r2SCAN predicts that Pb$_{Se}^{0}$ (site 3 of 3) in lead tin selenide (Pb$_3$SnSe$_4$) in Pmn2$_1$ (32-atom supercell, referenced to the pure elements) (remark: doubtful) has a ΔE$_f$ of 2.40 eV.
OFR2 predicts that Li$_{i}^{0}$ in In$_3$Al$_2$NP$_4$ in Cm (30-atom supercell, referenced to the pure elements) (remark: doubtful: it includes the strain energy of another functional's geometry) has a ΔE$_f$ of -0.11 eV.